Simulation summary

wurtzite Al0.75Sc0.25N alloyed with Y at 12.5% of the cation sites, σ = 0, single SQS configuration, Al30Sc12Y6N48; GGA-PBEsol; open-circuit longitudinal sound velocity along the c axis 8.05 km/s
gas-phase dissociative electron attachment e⁻ + MoMe2 → MoMe⁻ + CH3; PBE0-D3(BJ)//ωB97X-D3(BJ) (remark: not checked against measurements); thermodynamic threshold (T = 0 K) 1.93 eV
orthorhombic Mg5 Tl2 [Ibam], geometry optimized at the r²SCAN level, axis convention c < a < b; r²SCAN with spin–orbit coupling; resistivity–mean free path product for transport along a, constant-λ approximation 18.5 ×10⁻¹⁶ Ω m²; ρ₀λ product along b (constant mean free path approximation) 16.1 ×10⁻¹⁶ Ω m²; product of bulk resistivity and electron mean free path for current along c, with constant mean free path 18.8 ×10⁻¹⁶ Ω m²; ρλ product (constant mean free path, from the direction-averaged conductivity) 17.7 ×10⁻¹⁶ Ω m²
reaction Mo(CH2CHCH2)Cp(CO)2* → Mo(cyclo[CCHCHCHCH])(CH2CHCH2)(CO)2* + H* on Mo(110) precovered with 4.6 H per nm², supercell area of 1.75 nm²; harmonic transition-state theory on RPBE//rev-vdW-DF2 (remark: the barrier may be far too high, as the path may not begin at the reactant's lowest pose; may be too fast, as any rise to the separated fragments isn't counted); log10 γ (reaction probability per gas-phase collision with the surface, no blocking by the layer, 300 °C) 0.0
amorphous Ti47N33O20 with one added Ti atom, optimized from starting points in the largest free-volume pockets, avg. over sites; RPBE on r²SCAN geometries (remark: not checked against measurements; a learned potential made the glass); incorporation energy with respect to bulk Ti -0.53 eV
amorphous SiO2 with 4.1 OH groups per square nanometer, reaction O-H* + SiH3(NEt2) → O-SiH3* + HNEt2 (first ligand exchange), 1.45 nm² supercell; ωB97M-V//r²SCAN+rVV10 (remark: r2SCAN+rVV10 missed its lab check on barriers; one patch of a glass that a learned potential made); activation energy from an intermediate 0.14 eV; E_TS − E(separated reactants) -0.94 eV; barrier for the back reaction of the adsorbed products 0.40 eV; overall activation energy, largest rise from any state to a later one, with desorption included 0.64 eV
α-Al2O3 [R-3c], substitutional Nb on the Al site, charge state -1, 3 unpaired electrons, free-carrier scattering neglected, defect concentration 1 × 10²⁰ cm⁻³; PBEsol (partly with r²SCAN force constants) + T-matrix and Boltzmann transport (remark: the same calculation in r2SCAN missed its lab check on dopants that give free carriers; the defect's scattering is probably a little low; leaves out scattering by the defect's spin or reorientation); defect contribution to the mean phonon scattering rate at 2 THz 1.8 ns⁻¹; defect contribution to the mean phonon scattering rate at 3 THz 14 ns⁻¹; defect contribution to the mean phonon scattering rate at 4 THz 110 ns⁻¹; defect contribution to the mean phonon scattering rate at 6 THz 200 ns⁻¹; defect contribution to the mean phonon scattering rate at 8 THz 140 ns⁻¹; defect contribution to the mean phonon scattering rate at 12 THz 150 ns⁻¹
hexagonal Ga1 N1 [P63mc], wurtzite-type, uniaxial tensile stress ∥ [0001] added to a fixed isotropic tension of 2 GPa, cell otherwise relaxed, stress and strain taken from the prestressed state; r²SCAN; volume change at 13.2% tensile strain 10.6 %; volume change at 13.8% tensile strain 11.2 %; volume change at 14.4% tensile strain 11.9 %; volume change at 15% tensile strain 12.7 %
cubic C1 Ti1 [Fm-3m], random distribution of O on the C sublattice, defect-to-lattice-site ratio 12.0:100, corresponding to 24% of the carbon positions; GGA-PBEsol; volumetric mass density 5.12 g/cm3; (V − V_perfect)/V_perfect at equal number of lattice sites (uncertainty ≥ 0.5 pp) -0.5 %
gas-phase dissociative ionization e⁻ + MoCl(PMe3)2 → Mo(PMe3)2 + Cl⁺ + 2 e⁻; ωB97M-V//ωB97X-D3(BJ) (remark: not checked against measurements); thermodynamic threshold (T = 0 K) 17.88 eV
gas-phase reaction Ta(NtBu)(NEt2)3 + HF → Ta(NtBu)F(NEt2)2 + HNEt2; transition-state theory on ωB97M(2)//PBE0-D3(BJ) (remark: not checked against measurements; the reactants first form a complex; the barrier from the reactants' complex may be much higher); common logarithm of the pseudo-unimolecular rate constant in s⁻¹ at 200 °C with the co-reactant at 100 Pa 5.3; common logarithm of the pseudo-unimolecular rate constant in s⁻¹ at 300 °C with the co-reactant at 100 Pa 4.8; common logarithm of the pseudo-unimolecular rate constant in s⁻¹ at 400 °C with the co-reactant at 100 Pa 4.4
B33 HfNi [Cmcm], r2SCAN structure, axes a < c < b; HSE06 + Boltzmann transport with a constant mean free path (remark: the same calculation in r2SCAN missed its lab check; a component's sign depends on the scattering that is assumed); ordinary R_H at 295 K (H ∥ a, low-field limit, negative if electron-like) -0.460 ×10⁻¹⁰ m³/C; normal Hall coefficient at 295 K (low field along b, negative for n-type conduction) 0.609 ×10⁻¹⁰ m³/C; ordinary Hall resistivity per unit field ρ_H/B at 295 K for weak B along c (negative for electron-like conduction) -1.56 ×10⁻¹⁰ m³/C; 295 K ordinary Hall coeff. (low field, avg. over directions, − for electrons, + for holes) -0.470 ×10⁻¹⁰ m³/C
polar orthorhombic (Pca21) HfO2 with Ce on 12.5% of the cation sites, stress-free, one quasi-random Hf28Ce4O64 cell, uniform polarization reversal with the polar and spacer layers swapping roles; r²SCAN+rVV10; mean anion–cation relative displacement 0.540 Å; effective charge of an anion over its travel -1.93 e
zinc-blende InP [F-43m], substitutional Cl on the P site, q = +2, no scattering by free electrons or holes; r²SCAN + T-matrix and Boltzmann transport (remark: this method missed its lab check on dopants that give free carriers; the defect's scattering is probably a little low); defect concentration giving Δκ_L/κ_L,0 = −10% at room temperature 1.3e+18 cm⁻³; defect concentration giving Δκ_L/κ_L,0 = −50% at room temperature 2.5e+19 cm⁻³
acidic hydrolysis of the Si-Si bond of Si(OH)3-SiH3 (Si cluster model) by H3O⁺(aq), 3 additional explicit H₂O, etchant at 1 mol L⁻¹, associative reaction path; r²SCAN-D4/SMD//B3LYP-D4 (remark: this method missed its lab check; the change with temperature is unreliable; probably too high, as the hydronium must stay beside the bond); log10(k_Eyring/s⁻¹) per bond at 80 °C with 1 mol/L etchant -8.8; log10(k_Eyring/s⁻¹) per bond at 160 °C with 1 mol/L etchant -6.6
perovskite compound NaTaO3, (001) thin film, +1% in-plane biaxial strain, P21/m, pseudocubic setting with a ≤ b, single domain, clamped cell, 0 K; DFT-LDA (remark: the same calculation in r2SCAN+rVV10 missed its lab check; the soft mode is very sensitive to the pseudopotentials); out-of-plane ε_r between E = −1 and +1 MV/cm 84.3; field-induced polarization perpendicular to the film at 1 MV/cm 7.38 μC cm⁻²; energy density ∫E dP on charging to 1 MV/cm along the surface normal 3.60 J/cm³
O vacancy near the interface in HfO2/SiO2/Si(001), 0.3 Å into the Si from interface 1, the upper (001) face of Si against SiO2, total charge 0, reaction: among the atoms of Si-Si + HCl, a step that breaks Si-Si, Hf-Cl and O-H and forms Si-H, Si-Cl and Si-H; HSE (remark: one path at one site in one model; a more direct path may be much lower; an end point may not be fully relaxed; more than one step, with one saddle converged; not checked against measurements); E_TS − E_IS 1.97 eV
F_O in low-density a-InGaZnO4 (4.75 g/cm³), threefold O site in the pristine host with Ga at 1.82 Å and In at 2.06 and 2.11 Å, E_F = E_C, ½F2 and ½O2 as references; r²SCAN (remark: a learned potential made the glass; not checked against measurements; one site in one model; in a larger cell the conduction band may take its electrons; the ion has left its site, so it's more like an interstitial near a neutral vacancy); energy of formation for charge state -1 0.55 eV
gaseous V(SiH3)Cl3, name: trichloro(silyl)vanadium; ωB97M-V//ωB97X-D3(BJ); V 3d character of the added electron's orbital in the geometry-optimised anion 82 %; Cl 3p character of the added electron's orbital in the geometry-optimised anion 15 %; root-mean-square (RMS) radius of the orbital occupied by the extra electron in the geometry-optimized anion 1.3 Å
bare (100) face of TiN, reaction benzotriazole → C6H5N3* (with its ring open), 1.16 nm² surface unit cell, gas-phase pressure of 10 Pa; transition-state theory on r²SCAN+rVV10 (remark: this method missed its lab check on sticking probabilities; the product can fall back, so it assumes a further step that takes 1 s); log10 of the site-normalized net reaction rate in s⁻¹ at 150 °C, with competing channels neglected 4.4; log10 of the site-normalized net reaction rate in s⁻¹ at 250 °C, with competing channels neglected 4.3; log10 of the site-normalized net reaction rate in s⁻¹ at 350 °C, with competing channels neglected 3.6; log10 of the site-normalized net reaction rate in s⁻¹ at 450 °C, with competing channels neglected 1.3
In-Ga-Zn oxide (amorphous, 1:1:2 metal atomic ratio), O atom (bonded to 2 Ga and 1 Zn; 3.23 Å from the defect) at interstitial H (charge +1; as a hydroxyl; nearest metals Ga at 2.5 Å, Zn at 2.6 Å, Zn at 2.6 Å, Ga at 2.7 Å and In at 2.7 Å); r²SCAN (remark: not checked against measurements; a learned potential made the glass; without the cell's charged background, about 0.2 eV higher per unit of positive charge; with the core hole its sign may differ); initial-state O 1s core-level binding energy shift relative to the O average in the defect-free film 0.07 eV; O 1s binding energy shift without final-state effects, relative to the same atom in the absence of the defect -0.06 eV
tetragonal Hf1 O4 Si1 [I41/amd], substitutional N on the O site neighboring a H interstitial, charge 0, C1 symmetry, atom: the defect's H, with 1 N and 1 Hf as neighbours; r²SCAN; maximum eigenvalue of the atom's 3×3 on-site Hessian block (all other atoms frozen) 39.5 eV/Å²; on-site IFC (intermediate axis, other atoms fixed) 4.58 eV/Å²; self-force constant along the softest principal axis with the rest of the lattice frozen 2.10 eV/Å²; harmonic ZPE(H) − ZPE(D) 91 meV
zinc-blende CdS [F-43m], Cl on S's site, with the pure elements as reservoirs; r²SCAN with HSE06 band edges (remark: not checked against measurements); formation energy ΔE_f with the Fermi level at the center of the bandgap -0.86 eV; q minimizing the formation energy E_f(q) at E_F = E_g/2 above the VBM 1 e
IrBr4 + O channel of gas-phase IrOBr4 dissociation; r²SCAN-D4//ωB97X-D3(BJ) (remark: not checked against measurements; a ground state's spin is unsure); BDE(0 K) 3.49 eV
WSi2 [I4/mmm], Ti migration by the interstitial mechanism; r²SCAN; local magnetic moment on Ti in the transition state 0.0 Bohr magnetons; relaxation volume ΔV_rel at the transition state 26.0 Å^3; shortest Ti–Si separation in the transition-state geometry 2.08 Å; shortest Ti–W separation in the transition-state geometry 2.45 Å
cubic Au [Fm-3m], Au-site Cu at the (111) ISF, referenced to the corresponding site in the bulk crystal; r²SCAN (VASP) (remark: not checked against measurements); site energy ΔE in a hexagonal (ABA) stacking environment, 1.2 Å from the central plane of the planar defect 0.027 eV; site energy at 3.6 Å from the fault center (cubic stacking) 0.011 eV; site energy at 6.0 Å from the fault center (cubic stacking) 0.001 eV; site energy at 10.7 Å from the fault center (cubic stacking) 0.000 eV
aqueous conversion of [Fe(C2H7NO)(H2O)4]²⁺ (octahedral, quintet, ligand bound by 1 alcohol OH and 1 amine N, protonated at coordinated alcohol O) to [Fe(C2H7NO)(H2O)5]²⁺ (octahedral, quintet, ligand bound by 1 amine N, protonated at alcohol O), balanced by liquid water; ligand, in any protonation state: ethanolamine; ωB97M-V/SMD//B3LYP-D4 with no outer waters (remark: not checked against measurements); ΔG⦵ at 25 °C 14.6 kJ/mol
gas-phase reaction Al(dmap)(CH3)2 → Al(CH3N(CH3)CH2CH(CH2)O)(CH3) + CH4, dmap: 1-dimethylamino-2-propoxide; transition-state theory on r²SCAN-D4//PBE0-D3(BJ) with Lindemann falloff (remark: the same calculation in ωB97M-V missed its lab check on main-group rates); log10 of the rate constant in s⁻¹ at 300 °C in 100 Pa of N2 -11.8
a-Si3N4 with an areal density of 4.3 per nm² for NH2 and 4.3 per nm² for NH, reaction N-H* + GeCl4 → N-GeCl3* + HCl, 1.16 nm² surface unit cell, gas-phase pressure of 10 Pa; transition-state theory on optB88-vdW//r²SCAN+rVV10 (remark: r2SCAN+rVV10 missed its lab check on sticking probabilities; its edge-sharing tetrahedra may be unusually reactive; one patch of a glass that a learned potential made; the slab has a lower form); log10 of the reactive uptake coefficient at 250 °C -1.5
Ge(001)-(2×1):H, reaction C (second layer) + Ge (top layer) → C (top layer) + Ge (second layer) (direct exchange between the top two layers; the two bonded atoms swap places directly, with no adatom or vacancy to help), 2.56 nm² supercell; RPBE//r²SCAN+rVV10 (remark: not checked against measurements); reaction energy -0.87 eV
adsorbed XeF2 on the Si0.5Ge0.5(100)-2×1 surface with singly H-terminated dimers (one H per dimer atom), associative (non-dissociative) adsorption at 0.82 nm⁻²; r²SCAN+rVV10 (remark: one random arrangement of the alloy; at best metastable, as a reacted form is lower in r2SCAN+rVV10); net Bader charge of the adsorbate -0.05 e; shift in the local vacuum level above the surface upon adsorption 0.10 eV
clean InN(0001) with N adatoms, reaction 2 N (adatoms) → N2(g) (desorption of a group V dimer) at two adatoms in neighbouring hollows (bare N and bare N), not counting the cost of moving one adatom there from the 2×2 pattern, 1.30 nm² cell; transition-state theory on RPBE//r²SCAN+rVV10 (remark: not checked against measurements; a spin crossing wasn't calculated); log₁₀ of the first-order rate constant for barrier crossing at 400 °C, in s⁻¹ 1.0; log₁₀ of the first-order rate constant for barrier crossing at 550 °C, in s⁻¹ 3.3; log₁₀ of the first-order rate constant for barrier crossing at 700 °C, in s⁻¹ 5.0